First-principles data

## SrO2(3 0 1) surface (Immm)
r²SCAN results
surface energy per unit area: 0.52 J m⁻²

## VAl2F9 (P-3m1)
r2SCAN+U results
ΔEf: -3.63 eV/atom